an adlayer of CH2CHCH2 on Mo(321), 1.11 nm² cell / RPBE//rev-vdW-DF2 / average formation energy per adsorbate at a coverage of 6.3 nm⁻², relative to gas-phase CH₄ and H₂: 3.68 eV / average formation energy per adsorbate at a coverage of 7.2 nm⁻², relative to gas-phase CH₄ and H₂: 3.84 eV
amorphous SiO₂ with 4.1 OH/nm², reaction [C2H2N3]* + MoO2Cl2 → Cl* + [C2H2N3]MoO2Cl at a full inhibitor layer of 1,2,4-triazole (bound by triazole + OH* → C2H2N3* + H2O; 3.4 per nm²), less one molecule per cell,, 10 Pa gas pressure, 1.45 nm² cell / transition-state theory on r2SCAN+rVV10 (remark: not checked against measurements; one patch of a glass that a learned potential made; the slab has a lower form; with estimated vibrations) / log10 of the net rate per site in s⁻¹ at 250 °C, for this reaction in the absence of competing ones: -1.9 / log10 of the net rate per site in s⁻¹ at 400 °C, for this reaction in the absence of competing ones: -1.6 / log10 of the net rate per site in s⁻¹ at 550 °C, for this reaction in the absence of competing ones: -1.4
aqueous-phase reaction of HCl with GeH(GeH₃)₂–OH (germanium cluster model) that breaks the Ge–O bond, associative mechanism, 3 additional explicit waters, preformed etchant complex at 1 mol/L / ωB97M-V/C-PCM//B3LYP-D4 (remark: this method missed its lab check; no saddle was found, so a constrained structure stands in for it) / Gibbs energy of the Ge–O cleavage transition state (TS2) at 25 °C measured from the reactants at infinite separation: -4.7 kJ mol⁻¹
ZnO, Ge on the Zn site (Ge_Zn) / HSE06 + a hydrogenic model with r2SCAN's band mass (remark: the host's gap may be too narrow) / (+1/+2) level relative to the valence band maximum: 2.41 eV / (+1/+2) level's depth below the conduction band minimum: 0.13 eV / (0/+1) level relative to the valence band maximum: 2.51 eV / (0/+1) level's depth below the conduction band minimum: 0.03 eV
gaseous Ru(NH2), name: amidoruthenium / ωB97X-D3(BJ) / d(Ru–N): 1.901 Å
gas-phase dissociation Zr(vinyl)Cl3 → ZrCl3 + C2H3 / ωB97M-V//ωB97X-D3(BJ) (remark: not checked against measurements) / ΔE_diss(0 K): 3.39 eV
m-phase Hf₀.₅Zr₀.₅O₂ (P21/c), uncompensated V_O site fraction 1.56%, epitaxial constraint: polar phase (111), biaxial strain +2%, orientation of lowest energy for this phase, 1 SQS, Hf₁₆Zr₁₆O₆₃ / r2SCAN meta-GGA (remark: not checked against measurements) / shortest lattice parameter of the pseudocubic cell: 4.964 Å / second-longest pseudocubic lattice parameter: 5.122 Å / longest pseudocubic axis: 5.332 Å
Ir-site S at the [1-10] symmetric tilt Σ3 (112) grain boundary in CsCl-type IrAl, 0.88 nm² per solute atom / RPBE (remark: not checked against measurements) / E_seg,min (from a substitutional site in bulk IrAl, negative if bound): -1.20 eV
gaseous Ni(CO)3(N2)⁺, doublet, cation of: tricarbonyl(dinitrogen)nickel / ωB97X-D3(BJ) / stockholder (Hirshfeld) charge on Ni: 0.20 e / Hirshfeld charge per carbonyl ligand: 0.20 e / Hirshfeld charge on the dinitrogen ligand: 0.19 e / integrated spin density on the Ni atom (Hirshfeld partitioning): 0.92 / sum of the C and O Hirshfeld spin populations in each carbonyl ligand: 0.02 / Hirshfeld spin population on the dinitrogen ligand: 0.02
hexagonal Ru in P6₃/mmc, #194, unsupported 1.88-nm-thick nanosheet with (10-10) faces, made, slab of 16 atomic layers cleaved to leave Ru 0.78 Å above the underlying plane on each face / r2SCAN meta-GGA (remark: not checked against measurements; magnetic here, unlike the bulk, perhaps spuriously) / E − E_bulk per atom at 0 K: 0.286 eV/atom / excess energy normalized by the nominal surface area at 0 K: 3.17 J/m2
2-atom platinum nucleus on the clean GaN(10-10) surface, lowest-energy geometry found, no chemical reaction with the support / rev-vdW-DF2 (remark: the same calculation in r2SCAN+rVV10 missed its lab check; the program warned about an electronic state) / mean adsorption energy per atom relative to free atoms (positive = exothermic): 4.26 eV
cubic SiC (3C, F-43m) with 3.12% of the carbon atoms replaced by tin (1.5×10²¹ cm⁻³), neutral dopants in a periodic supercell, undoped r2SCAN lattice parameters, without SOC / HSE06 on r2SCAN geometries (remark: not checked against measurements; the valence band edge is ill-defined) / ΔE on doping of the lowest split VBM level: -0.337 eV / spectral weight carried by the lowest component of the split valence band maximum: 71 % / doping-induced shift of the second-lowest sublevel of the split valence band edge: 1.083 eV / spectral weight carried by the second-lowest component of the split valence band maximum: 25 %
amorphous InGaZnO₄ cooled from the melt at 270 K/ps, In atom (bonded to 5 O; 2.71 Å from the defect) at interstitial H (charge -1; as a hydroxyl; nearest metals Ga at 2.5 Å, In at 2.7 Å, Zn at 3.0 Å, In at 3.4 Å and In at 3.5 Å) / r2SCAN meta-GGA (remark: such values missed their lab check, which had only other elements; a learned potential made the glass; it may ionize in a larger cell; metals trap two of the electrons, and in HSE06 such forms are almost never as stable as charge +1) / nuclear quadrupole interaction constant C_Q(¹¹⁵In): -216 MHz / η (EFG): 0.61
gas-phase dissociation Zr(NMe2)(OH)3 → Zr(OH)3 + NMe2 / r2SCAN-D4//ωB97X-D3(BJ) (remark: not checked against measurements) / ΔE_diss(0 K): 3.46 eV
β-Si₃N₄ in P6₃/m, #176, Ag on the Si site (Ag_Si), total magnetization (μB): 2 for q = -1, 1 for q = -2 / HISS (remark: such values missed their lab check) / vertical emission energy for recombination of a conduction band electron with the defect in charge state -1: 3.75 eV / vertical optical ionization energy, electron to the conduction band, initial charge state -2: 5.04 eV / classical (Franck-Condon) emission energy for radiative hole capture at charge -2: 1.59 eV / E_abs for hole photoemission to the valence band from q = -1 (vertical): 2.87 eV
Ru_Si in WSi₂(112) (tetragonal phase, Si termination, depth 4.4 Å), Ru displaced from the lattice site after relaxation / r2SCAN+rVV10 on rescaled rev-vdW-DF2 geometries (remark: the same calculation in rev-vdW-DF2 missed its lab check on pure metals) / substitution energy of Ru for Si relative to bulk Ru and bulk Si: 2.58 eV